Computed values

| Crystal | Symmetry | Functional | Largest long-lived d-shell local moment in the paramagnetic state [μB] | Instantaneous d-shell moment (maximum over sites) [μB] | Ratio of the quasiparticle effective mass to the band mass |
|---|---|---|---|---|---|
| TiFeB2 | Amm2, orthorhombic | PBEsol+DMFT | 1.089 | 1.969 | 2.804 |